First-principles data

| crystal | space group | theory | remark | enthalpy of mixing ΔH_mix from the R3c end members LiNbO3 and LiTaO3 [meV atom⁻¹] |
|---|---|---|---|---|
| NbTaLi2O6 | R3 | HSE06 | doubtful: it includes the strain energy of another functional's geometry | 2.438 |
| NbTa3Li4O12 | R3 | HSE06 | doubtful: it includes the strain energy of another functional's geometry | 1.684 |